Calculated properties

According to transition-state theory on r2SCAN+rVV10, one Mo adatom at the triangular-microfaceted B step of the Ir(111) surface (remark: this method missed its lab check on barriers; the adatom is metastable, as it's lower once it enters or rearranges the surface) has a rate per path of hopping on the terrace (25 °C) of 550 s⁻¹. At the transition-state theory on RPBE with r2SCAN+rVV10's prefactor level, a lone Cu adatom at a step of Pt(100) whose edge runs along a close-packed row (remark: the same calculation in r2SCAN+rVV10 missed its lab check on barriers) shows a rate per path of hopping on the terrace (25 °C) of 21 s⁻¹, a rate per path of hopping on the terrace (100 °C) of 3800 s⁻¹, a rate per path of hopping on the terrace (250 °C) of 1.5e+06 s⁻¹ and a rate per path of hopping on the terrace (400 °C) of 4e+07 s⁻¹. According to transition-state theory on RPBE with r2SCAN+rVV10's prefactor, one Mo adatom at the triangular-microfaceted B step of the Cu(111) surface (remark: the same calculation in r2SCAN+rVV10 missed its lab check on barriers; the adatom is metastable, as it's lower once it enters or rearranges the surface; only a scale, as the barrier is under 3 kT) has a rate per path of hopping on the terrace (25 °C) of 5.4e+11 s⁻¹, a rate per path of hopping on the terrace (100 °C) of 5.9e+11 s⁻¹, a rate per path of hopping on the terrace (250 °C) of 6.6e+11 s⁻¹ and a rate per path of hopping on the terrace (400 °C) of 7e+11 s⁻¹. According to transition-state theory on r2SCAN+rVV10, an isolated W adatom at the A step of stepped Re(0001) (square microfacet) (remark: this method missed its lab check on barriers) has a rate per path of hopping on the terrace (25 °C) of 8700 s⁻¹, a rate per path of hopping on the terrace (100 °C) of 440000 s⁻¹, a rate per path of hopping on the terrace (250 °C) of 3.8e+07 s⁻¹ and a rate per path of hopping on the terrace (400 °C) of 4.5e+08 s⁻¹.